Simulation summary

With HSE06, we obtain for GaSe [C2/m] a calculated band gap Eg of 2.16 eV. Experimentally, GaSe (ε) has a band gap of 2.0 eV (298 K, direct).